Task: estimate the r2SCAN+SOC result for the hafnium aluminum boride Hf3Al2B4 (R32, #155).
Answer: density of states within about 0.2 eV of the Fermi level 0.114 states/eV per atom

Q: What does hybrid DFT (HSE06) give for the V-Al compound VAl (Cmmm, #65)?
A: The density of states within about 0.2 eV of the Fermi level is 0.408 states/eV per atom and the mean Fermi velocity is 4.821 10⁵ m/s.

Task: estimate the DFT (LDA) result for BeCdGe2Bi4 (I-4).
Answer: density of states within about 0.2 eV of the Fermi level 0.143 states/eV per atom

Task: estimate the DFT (r2SCAN) result for the Ni-Cu-Sn compound NiCuSn4 (P4/mmm, #123) (+1.2% shear strain between [110] and [001]).
Answer: density of states within about 0.2 eV of the Fermi level 0.345 states/eV per atom, energy relative to the unstrained cell 0.219 meV/atom and shear stress 0.285 GPa

Q: What does MS-PBEl give for B20 AlPd (+0.75% shear strain between [110] and [001])?
A: The density of states within about 0.2 eV of the Fermi level is 0.261 states/eV per atom.

Task: estimate the hybrid DFT (HSE06) result for the gold tin antimonide AuSn2Sb (R-3m, #166) (+1% biaxial strain in the (0001) plane).
Answer: density of states within about 0.2 eV of the Fermi level 0.402 states/eV per atom, mean Fermi velocity 10.72 10⁵ m/s, energy relative to the unstrained cell 0.961 meV/atom and mean in-plane stress, positive in tension 0.565 GPa

Task: estimate the HSE12+SOC result for the titanium ruthenium molybdenum nitride Ti2RuMoN4 (P-6m2, #187) (on the lattice of Ti2NbMoN4).
Answer: density of states within about 0.2 eV of the Fermi level 0.391 states/eV per atom

Q: What does DFT (r2SCAN) give for the tantalum tungsten molybdenum nitride TaWMo2N4 (P-3m1, #164) (at 6 GPa)?
A: The density of states within about 0.2 eV of the Fermi level is 0.313 states/eV per atom.

Task: estimate the DFT (LDA) result for CsCl-type cobalt monosilicide (Pm-3m, #221) (-0.5% uniaxial strain along [001]).
Answer: density of states within about 0.2 eV of the Fermi level 0.883 states/eV per atom, mean Fermi velocity 2.615 10⁵ m/s, spin polarisation near the Fermi level -52.07 %, largest spin moment on one atom 0.463 μB, energy relative to the unstrained cell -0.105 meV/atom and uniaxial stress, positive in tension 0.225 GPa

Task: estimate the HISS result for phi-AgIn2 (I4/mcm) (-3% biaxial strain in the (110) plane).
Answer: density of states within about 0.2 eV of the Fermi level 0.285 states/eV per atom and mean in-plane stress, positive in tension -2.565 GPa

Task: estimate the MS2 result for the copper zirconium phosphide Cu2ZrP2 (P-3m1, #164).
Answer: density of states within about 0.2 eV of the Fermi level 0.131 states/eV per atom

Task: estimate the DFT (r2SCAN) result for the tantalum vanadium carbide Ta2VC2 (R-3m, #166).
Answer: density of states within about 0.2 eV of the Fermi level 0.363 states/eV per atom, Drude plasma energy (mean over directions) 5.046 eV, Drude plasma energy (in the basal plane) 4.759 eV, Drude plasma energy (along c) 5.577 eV, resistivity times mean free path, ρλ (mean over directions) 12.26 10⁻¹⁶ Ω m² and resistivity times mean free path, ρλ (in the basal plane) 13.32 10⁻¹⁶ Ω m²

Q: What does TM give for the hafnium cobalt nickel silicide HfCoNiSi3 (R3m, #160) (+1% biaxial strain in the (0001) plane, other dimensions held)?
A: The density of states within about 0.2 eV of the Fermi level is 0.352 states/eV per atom, the energy relative to the unstrained cell is 3.161 meV/atom and the mean in-plane stress, positive in tension is 3.786 GPa.

Task: estimate the LDA (VWN) result for CuO (cupric oxide) (P4_2/mmc, #131) (+4.5% biaxial strain in the (100) plane).
Answer: density of states within about 0.2 eV of the Fermi level 0.571 states/eV per atom and mean Fermi velocity 2.870 10⁵ m/s

Q: What does DFT (r2SCAN) give for the Hg-Ag compound Hg3Ag (Cmmm, #65)?
A: The density of states within about 0.2 eV of the Fermi level is 0.275 states/eV per atom and the mean Fermi velocity is 11.13 10⁵ m/s.

Task: estimate the rev-vdW-DF2 result for the W-Al compound W2Al (I4/mcm, #140) (on the lattice of Nb2Al).
Answer: density of states within about 0.2 eV of the Fermi level 0.703 states/eV per atom

Task: estimate the DFT-PBEsol result for the platinum zinc antimonide Pt3Zn2Sb (P-3m1, #164) (on the lattice of Rh3Zn2Sb).
Answer: density of states within about 0.2 eV of the Fermi level 0.356 states/eV per atom, Drude plasma energy (mean over directions) 6.240 eV, Drude plasma energy (in the basal plane) 5.945 eV, Drude plasma energy (along c) 6.792 eV, resistivity times mean free path, ρλ (mean over directions) 10.08 10⁻¹⁶ Ω m² and resistivity times mean free path, ρλ (in the basal plane) 11.22 10⁻¹⁶ Ω m²

Q: What does DFT (r2SCAN) give for the Sc-Ir-Cu compound ScIrCu6 (Fm-3m, #225)?
A: The density of states within about 0.2 eV of the Fermi level is 0.447 states/eV per atom.

Q: What does TM give for the Ti-Mo-Cu compound Ti2MoCu (P4/mmm, #123)?
A: The density of states within about 0.2 eV of the Fermi level is 1.001 states/eV per atom and the mean Fermi velocity is 3.134 10⁵ m/s.

Task: estimate the BEEF-vdW result for the Sr-Cu-Zn compound Sr2Cu2Zn (Immm, #71).
Answer: density of states within about 0.2 eV of the Fermi level 0.510 states/eV per atom

Q: What does DFT (LDA) give for the La-In-Ga compound La3In2Ga (P-3m1, #164) (-0.75% uniaxial strain along [11-20])?
A: The density of states within about 0.2 eV of the Fermi level is 0.670 states/eV per atom.

Q: What does hybrid DFT (HSE06) give for the Ti-Zn compound Ti4Zn (I4/mmm, #139) (remark: doubtful: it relaxed to a cell whose proportions differ from the given one's by over 8%)?
A: The density of states within about 0.2 eV of the Fermi level is 0.744 states/eV per atom.

Task: estimate the hybrid DFT (HSE06) result for Cl4InOOs (C2/m, #12).
Answer: density of states within about 0.2 eV of the Fermi level 0.251 states/eV per atom

Task: estimate the rev-vdW-DF2 result for Zr3Te2 (I4/mmm).
Answer: density of states within about 0.2 eV of the Fermi level 0.601 states/eV per atom